Computed values

MACE-MPA-0 (machine-learned potential) gives Sr3Sc4O9 (space group R3) a lowest optical phonon at the zone centre (negative if imaginary) of 77.73 cm⁻¹.

PBEsol predicts that TaCu3Al (space group Cmcm) has a formation energy of -0.05 eV per atom.

LDA gives Ga5B3N7P (space group P3m1) a density of states within about 0.4 eV of the Fermi level of 0.108 states/eV per atom.

PBEsol gives NiPt2Cu3 (space group Pmmm) a magnetic moment of 0.17 μB per atom.

rVV10 predicts that C20H16 (space group P-1) (pressurized to 1.5 GPa) (remark: doubtful: the cell isn't fully relaxed) has a hole mass (harmonic mean over directions) of 2.660 m_e.

PBEsol predicts that SrRhCl6 (space group R-3m) has a magnetic moment of 0.12 μB per atom.

r2SCAN gives HfTiSiGe (space group P2_1/m) (+1.6% (001) biaxial strain) a theoretical band gap of 0.00 eV.

PBEsol predicts that PbHgTe2 (space group C2/m) has a density of states within about 0.4 eV of the Fermi level of 0.338 states/eV per atom.